DFT results

Q: What does PBEsol+U give for VMo3Se8 [P-6m2]?
A: The elastic constant (C11) is 163 GPa, the elastic constant (C12) is 47.0 GPa, the elastic constant (C13) is 9.1 GPa, the elastic constant (C33) is 20.3 GPa and the elastic constant (C44) is 7.6 GPa.

Task: estimate the DFT (r2SCAN) result for monoclinic BaMo2TeO9.
Answer: elastic constant (C46) -4.2 GPa

Q: What does DFT (r2SCAN) give for BaAlH5 [Pna21]?
A: The elastic constant (C44) is 23.7 GPa, the elastic constant (C55) is 35.7 GPa and the elastic constant (C66) is 29.0 GPa.

Q: What does DFT (r2SCAN) give for YCuSe2 [P3m1]?
A: The elastic constant (C11) is 122 GPa, the elastic constant (C12) is 43.5 GPa, the elastic constant (C13) is 40.6 GPa, the elastic constant (C33) is 119 GPa, the elastic constant (C44) is 22.8 GPa and the elastic constant (C14) is 7.8 GPa.

Task: estimate the DFT (r2SCAN) result for KZn4Sb3O12 [R3].
Answer: elastic constant (C15) -10.2 GPa

Task: estimate the DFT (r2SCAN) result for BeSnN2 [Pna21].
Answer: elastic constant (C44) 99.9 GPa, elastic constant (C55) 88.4 GPa and elastic constant (C66) 106 GPa

Task: estimate the DFT (r2SCAN) result for Ta9VO25 [I-4].
Answer: elastic constant (C11) 317 GPa, elastic constant (C12) 96.0 GPa, elastic constant (C13) 122 GPa, elastic constant (C33) 381 GPa, elastic constant (C44) 55.6 GPa and elastic constant (C66) 135 GPa

Task: estimate the DFT (r2SCAN) result for Cu2HgSiSe2S2 [C2].
Answer: elastic constant (C44) 39.9 GPa, elastic constant (C55) 23.5 GPa, elastic constant (C66) 38.4 GPa, elastic constant (C15) -11.7 GPa, elastic constant (C25) -0.2 GPa and elastic constant (C35) 6.6 GPa